At the DFT (PBEsol) level, CsKRb2Mg4P4 in I4mm shows a static permittivity of 11.5.